Calculated properties

rhombohedral Cd7S4Se3 (R3m, #160) by PET-OMAD-S+D3(BJ) (machine-learned potential) → formation energy -0.6 eV/atom
cubic ZnFe2S4 (Fd-3m, #227) by revPBE (remark: doubtful: it includes the strain energy of another functional's geometry) → formation energy -0.3 eV/atom